Simulation summary

With GGA-PBEsol, we obtain for Cd2SSe in P3m1 a theoretical density of 5.287 g/cm3, an average nearest-neighbor distance of 2.551 Å, a lattice parameter a of 4.210 Å, a c-axis lattice parameter of 6.874 Å and an average nearest-neighbor distance at the 4-coordinate Cd site of 2.579 Å.